Simulation summary

Compound, Symmetry, Method, Remark, Enthalpy of formation [eV per atom], experiment
LiBeZrAu, F-43m, RPA@r²SCAN, -, -0.2, -
Ag1 Al1 O3 S1 Zn2, Cm, GGA-PBEsol, -, -1.4, -
Ba1 Bi1 Mg2 Sb1, P3m1, TM, -, -0.7, -
Ca2Sn3O8, C2/m, GGA-PBEsol, -, -2.2, -
C1 Mo1 N1 Zr2, C2, r²SCAN-L, doubtful: it includes the strain energy of another functional's geometry, -0.9, -
Al2 As2 In1 P1, Pm, SevenNet-0+D3(BJ) (machine-learned potential), -, -0.4, -
TiIrAl4, Cmmm, HSE, -, -0.4, -
TiNbTaN3, Cm, r²SCAN, -, -1.4, -
orthorhombic Sb2Se3, -, PET-OMat-S+D3(BJ) (machine-learned potential), -, -0.3, formation enthalpy -127 kJ/mol (orthorhombic)
Se1 Si1 Y2, R-3m, r²SCAN, -, -1.5, -
Ag1 Cu1 Zr4, P4/mmm, LDA, doubtful: it includes the strain energy of another functional's geometry, -0.1, -
Ge2Bi2Se5, R3m, r²SCAN+rVV10, -, -0.3, -
Bi1 S1 Zn2, R-3m, SevenNet-l3i5 (machine-learned potential), -, -0.1, -
Pd2 Pt1 Se3 Te3, R3, HSE, -, -0.4, -
Ga7P2As4Sb, R3m, SG4, doubtful: it includes the strain energy of another functional's geometry, -0.2, -
GaAl3N2P2, P3m1, vdW-DF2, -, -0.7, -
Al3 In1 Te4, I-42m, r²SCAN, -, -0.1, -
MgScZr2N, P4/mmm, r²SCAN, -, -0.9, -
Al4 As3 In2 N3, P3m1, PET-MAD-S 1.6 (machine-learned potential), -, -0.4, -
CaLaRhCo, Amm2, optB88-vdW, doubtful: it includes the strain energy of another functional's geometry, -0.3, -
Hf1 O6 Sn2, Cm, MACE-MPA-0 (machine-learned potential), -, -2.4, -
AgCN, P6mm, rev-vdW-DF2, -, 0.5, AgCN (R3m): formation enthalpy 33.8 kcal/mol (298 K)
Na2MgC2O6, R-3m, r²SCAN, -, -2.1, -
La3ZnCd, Cmcm, WC, -, -0.2, -
Br6 K1 Pb1 Tl1, P312, LDA, doubtful: it includes the strain energy of another functional's geometry, -1.1, -
Mg4 Ni1 Sc4 Zn1, Cmmm, GGA-PBEsol, -, -0.2, -
double perovskite Cs2LiLuCl6, -, r²SCAN, -, -2.4, -
As2 Ga4 In1 Sb3, Imm2, GGA-PBEsol, -, -0.2, -
Cd2 Mg1 Te6 Zn3, Cm, MACE-MPA-0+D3(BJ) (machine-learned potential), -, -0.4, -
Cd2 Hg2 S1 Te3, P3m1, HSE, -, -0.4, -
C2 N3 Ti5, P-6m2, r²SCAN, -, -1.1, -
Cd3MgS3Se, P3m1, r²SCAN, -, -1.0, -